{"compound": "InGaZnO4", "space_group": "P2/m", "system": "vacancy-W pair (V_Ga–W_In), Ga and Zn ordered in rows, charge +1, spin 1/2, on the In site with 6 O at a mean 2.19 Å, about C1 symmetry, nucleus: Ga with 5 O at 1.81 to 2.15 Å, 2.15 Å from the atom with the most spin", "method": "r²SCAN on HSE06 geometries", "remark": "not fully relaxed", "e²qQ/h for ⁶⁹Ga [MHz]": -17.1, "Voronoi spin population of the atom [electrons]": -0.007}
{"compound": "Cl on O's site in amorphous In-Zn oxide (In:Zn = 1:1)", "system": "at an O site originally bonded to Zn at 1.93 Å, In at 2.11 Å, In at 2.13 Å, In at 2.62 Å", "method": "HISS", "remark": "a learned potential made the glass; not checked against measurements; one site in one model; includes a lasting rearrangement of the glass", "ΔE_rxn of O vacancy filling (½Cl2 reference, charge 0 → +1, EF = EC, negative when favored) [eV]": -2.99, "ΔE_rxn of O vacancy filling (½Cl2 reference, charge +2 → +1, EF = EC, negative when favored) [eV]": -3.61}